Calculated properties

Calculations on the (100) surface of Ag2AlBO4 (I-4) (9.6 Å film) with PBEsol yield a VBM depth below vacuum of 5.4 eV.

With r²SCAN+D3(BJ), we obtain for a two-dimensional (2D) nanosheet of trigonal TeAsCl (P3m1) (1 layer thick) (remark: doubtful) a VBM depth below vacuum of 5.5 eV.

With vdW-DF-cx, we obtain for a two-dimensional (2D) nanosheet of monoclinic LiZnCl3 (C2/m) (2 ML) a VBM depth below vacuum of 7.8 eV.

Calculations on the (11-20) surface plane of trigonal BaSn2Te3 (P-3m1) (9.2 Å thick) with PBEsol yield a VBM depth below vacuum of 4.1 eV.

With r²SCAN, we obtain for a two-dimensional (2D) nanosheet of RhSbSe4 a VBM depth below vacuum of 5.9 eV.

With r²SCAN, we obtain for the (100) surface plane of orthorhombic hafnia (HfO2) (Pbcn) (9.8 Å thick) a VBM depth below vacuum of 7.7 eV.

Calculations on the (100) surface plane of orthorhombic In3Ga2PSb4 (Imm2) (6.6 Å thick) with r²SCAN yield a VBM depth below vacuum of 4.7 eV.

Calculations on the (100) surface of Mg2Cd2ZnS5 (Imm2) (8.0 Å film) with r²SCAN+D3(BJ)-ATM yield a VBM depth below vacuum of 6.3 eV.

Calculations on the (100) surface of La2OSe2 (Cmc21) (4.2 Å film) with r²SCAN+rVV10 yield a VBM depth below vacuum of 6.0 eV.

With r²SCAN+SOC, we obtain for the (11-20) surface plane of rhombohedral RbSmSe2 (R-3m) (4.3 Å thick) a VBM depth below vacuum of 5.1 eV.

With r²SCAN, we obtain for the (110) surface plane of cubic Ba2SrSeO6 (Fm-3m) (11.8 Å thick) a VBM depth below vacuum of 4.8 eV.

Calculations on the (100) surface of Cd2Hg2ZnTe5 (I-4m2) (9.1 Å film) with r²SCAN yield a VBM depth below vacuum of 5.3 eV.

With PBEsol, we obtain for the (110) surface of RuWO5 (Amm2) (5.4 Å film) a VBM depth below vacuum of 6.4 eV.

With PBEsol, we obtain for the (001) surface plane of monoclinic gallium niobate (GaNbO4) (P2/c) (4.9 Å thick) a VBM depth below vacuum of 7.0 eV.

With r²SCAN+D3(BJ), we obtain for a sheet of AsS2 (C2) (1 layer) a VBM depth below vacuum of 5.9 eV.

With PBEsol, we obtain for the (101) surface plane of tetragonal rubidium hexabromotellurate (Rb2TeBr6) (I4/m) (18.6 Å thick) a VBM depth below vacuum of 6.1 eV.

Calculations on the (110) surface plane of tetragonal Al2GeS (I-42d) (3.9 Å thick) with WC yield a VBM depth below vacuum of 5.2 eV.

With HSE12, we obtain for the (11-20) surface plane of rhombohedral Mg2SeTe (R3m) (19.7 Å thick) a VBM depth below vacuum of 6.4 eV.

Calculations on the (101) surface of SrGaAlSe4 (P4/nbm) (7.2 Å film) with BEEF-vdW yield a VBM depth below vacuum of 5.9 eV.

Calculations on the (110) surface plane of cubic ZrRhAs (F-43m) (10.7 Å thick) with HSE06 yield a VBM depth below vacuum of 4.0 eV.

With N12-SX, we obtain for the (110) surface plane of cubic TiRhAs (F-43m) (10.3 Å thick) a VBM depth below vacuum of 4.2 eV.

Calculations on the (010) surface plane of monoclinic Pb3S2Se (P21/m) (4.2 Å thick) with HSE06 yield a VBM depth below vacuum of 5.2 eV.

Calculations on a two-dimensional (2D) nanosheet of HfTiS4 with r²SCAN yield a VBM depth below vacuum of 6.4 eV.

Calculations on the (010) surface plane of orthorhombic Ba2SnGe (Amm2) (5.2 Å thick) with LDA yield a VBM depth below vacuum of 1.2 eV.

With r²SCAN, we obtain for the (100) surface plane of orthorhombic RbO4Br (Pnma) (9.4 Å thick) a VBM depth below vacuum of 7.3 eV.

Calculations on the (11-20) surface plane of rhombohedral MgSc2MnO6 (R-3) (5.3 Å thick) with r²SCAN+rVV10 yield a VBM depth below vacuum of 6.2 eV.

With HSEsol, we obtain for the (11-20) surface plane of hexagonal KZnSb (P-6m2) (4.5 Å thick) a VBM depth below vacuum of 3.6 eV.

Calculations on the (001) surface of Mg2GeO4 (Fddd) (5.4 Å film) with PBEsol yield a VBM depth below vacuum of 6.6 eV.

Calculations on the (010) surface of CaMg5Se6 (C2/m) (11.7 Å film) with HISS+SOC yield a VBM depth below vacuum of 6.0 eV.

With HSE06, we obtain for a (11-20) film of KIrS2 (about 11 Å thick (on the ordered crystal's own axes), with Ag for the outermost K) a VBM depth below vacuum of 5.5 eV.

With LDA, we obtain for the (110) surface plane of triclinic PdSeI2 (P-1) (10.7 Å thick) a VBM depth below vacuum of 5.8 eV.

With OFR2, we obtain for the (010) surface plane of monoclinic PbGe2F6 (C2/m) (13.9 Å thick) a VBM depth below vacuum of 5.8 eV.